First-principles data

Compound  Space group  System  Functional  Density of states within about 0.2 eV of the Fermi level [states/eV per atom]
(110)-oriented intermetallic ScPd$_2$Ga surface  Fm$\bar{3}$m  t$_{film}$ = 15.6 Å  HSE06  0.421
(100)-oriented intermetallic Ba$_2$SrAg surface  Pnma  t$_{film}$ = 12.7 Å  PBEsol  1.277